Simulation summary

Q: What does PBEsol give for Ge5Si2C [Cmm2]?
A: The density of states within about 0.2 eV of the Fermi energy is 0.082 states/eV per atom.

Task: estimate the PBEsol result for Ac₂O₃ [P3̄m1, #164] (16 GPa).
Answer: lowest zone-center optical phonon frequency (negative if imaginary) 96.35 cm-1

Task: estimate the PBEsol result for Ir₃Ti₂Ca [P4/mmm, #123] (remark: without LO-TO splitting).
Answer: highest Γ-point phonon frequency 333 cm-1

Task: estimate the rMS-RPBEl result for Ag₂Rh₃Sb [P3̄m1, #164] ((0001) biaxial strain, ε = +1.2%).
Answer: density of states within about 0.2 eV of the Fermi energy 0.918 states/eV per atom

Task: estimate the HSE06 result for hexagonal close-packed Al (-1.6% [0001] uniaxial strain).
Answer: lowest zone-center optical phonon frequency (negative if imaginary) 150.9 cm-1

Task: estimate the LDA result for Sr2Au3Ga [Pmm2].
Answer: density of states within about 0.2 eV of the Fermi energy 0.527 states/eV per atom

Q: What does r2SCAN give for GaAl₃Ca₄O₁₀ [C2/m, #12] (remark: doubtful)?
A: The harmonic mean of the directional hole effective masses is 1.315 m₀.

Task: estimate the PBEsol result for Cu₂GeS₂Te [Cm, #8].
Answer: average volume per atom 20 Å³ per atom

Task: estimate the r2SCAN+SOC result for Sn₂Co [I4/mcm, #140] (+2.4% [100] uniaxial strain).
Answer: density of states within about 0.2 eV of the Fermi energy 0.443 states/eV per atom, energy difference ΔE with respect to the unstrained lattice 6.145 meV atom⁻¹ and σ_uniaxial (tensile > 0) 4.533 GPa

Q: What does r2SCAN+D4 give for RbMgCl3 [Pm-3m] (+1% biaxial strain in the (110) plane, other dimensions held) (remark: without LO-TO splitting)?
A: The highest Γ-point phonon frequency is 265 cm-1.

Q: What does PBEsol give for Sn₂LiNaF₆ [R3, #146] (remark: without LO-TO splitting)?
A: The highest Γ-point phonon frequency is 423 cm-1.

Q: What does rVV10 give for Sb₃GaSe₂S₂Te₂ [Cm, #8]?
A: The calculated band-gap energy is 0.5 eV.

Task: estimate the PBEsol result for MnCrNb₂ [Fm3̄m, #225] (+2% [001] uniaxial strain).
Answer: lowest zone-center optical phonon frequency (negative if imaginary) 219.8 cm-1

Task: estimate the HSE06 result for AlZn₂PdY [Imm2, #44].
Answer: lowest zone-center optical phonon frequency (negative if imaginary) 99.96 cm-1

Q: What does PBEsol give for hexagonal diamond Si [P6₃/mmc, #194] (+1% strain along the [0001] axis, no transverse cell relaxation)?
A: The lowest zone-center optical phonon frequency (negative if imaginary) is 98.62 cm-1.

Task: estimate the PBEsol result for Ta5VC3 [P3m1].
Answer: density of states within about 0.2 eV of the Fermi energy 0.279 states/eV per atom, Hill shear modulus 144.6 GPa, E_VRH 366.5 GPa, C11 490.5 GPa, C12 160.9 GPa and C13 139.5 GPa